At the PBEsol ΔSCF on r²SCAN+rVV10 geometries level, a Cl atom (bonded to W) of intact adsorbed WCl5 on bare (0001)-oriented ruthenium surface (coverage = 0.99/nm2) (remark: not checked against measurements; at best metastable, as a reacted form is lower; a charge-transfer final state, so the main line may lie higher) shows a core-level Cl 2p3/2 binding-energy shift (relative to Cl bonded to H in gaseous HCl, after adding the adsorbate-free surface's work function) of -4.50 eV.